[r²SCAN] FrV3O12Te2 (P63, no. 173): magnetization M = 0.00 μB/atom
[r²SCAN] ThAs (P63/mmc): magnetization M = 0.00 μB/atom
[r²SCAN] NaInSe2 (I-42d): magnetization M = 0.00 μB/atom
[r2SCAN+rVV10] Ba2SbTe2F3 (P3m1): magnetization M = 0.00 μB/atom
[r²SCAN] Zn3TeO6 (R3, no. 146): magnetization M = 0.00 μB/atom
[r²SCAN] LaH2S2Cl (P21/m, no. 11): magnetization M = 0.00 μB/atom
[GGA-PBEsol] Ta2YH6 (I4/mmm, no. 139): magnetization M = 0.00 μB/atom
[r²SCAN] TiRu3 (Pm-3m): magnetization M = 0.00 μB/atom
[r²SCAN] CaPtRh2O6 (C2/m): magnetization M = 0.00 μB/atom
[r²SCAN] SnBa3N (P4/mmm, no. 123) (remark: the magnetic order is undecided): magnetization M = 0.16 μB/atom
[r²SCAN] Ca2MgWO6 (P21/c): magnetization M = 0.00 μB/atom
[r²SCAN] SrLi2Sb2 (I4/mmm, no. 139): magnetization M = 0.00 μB/atom
[HSE] Be4ZnSeS4 (Imm2, no. 44): magnetization M = 0.00 μB/atom
[r2SCAN+rVV10] PbNb2CCl2 (P-3m1): magnetization M = 0.00 μB/atom
[GGA-PBEsol] Mg3Ir2H4 (Cmmm): magnetization M = 0.00 μB/atom
[r²SCAN] MoLiCsO4 (F-43m, no. 216): magnetization M = 0.00 μB/atom
[r²SCAN] BiIr2Y5 (I4/mcm, no. 140): magnetization M = 0.00 μB/atom
[r²SCAN] WPdAu (Pnma): magnetization M = 0.00 μB/atom
[r²SCAN] Hf3NaN4 (R-3m, no. 166): magnetization M = 0.00 μB/atom
[r2SCAN+rVV10] Ca5HgBi3 (P63/mcm): magnetization M = 0.00 μB/atom
[r²SCAN] Sn2Ag3Sb (P63/mmc, no. 194): magnetization M = 0.00 μB/atom
[r²SCAN] PdNiTe (Pnma, no. 62): magnetization M = 0.00 μB/atom
[r²SCAN] ZnMo3Hf2 (P4/mmm, no. 123): magnetization M = 0.00 μB/atom
[r²SCAN] SrCd4O5 (I4/m): magnetization M = 0.00 μB/atom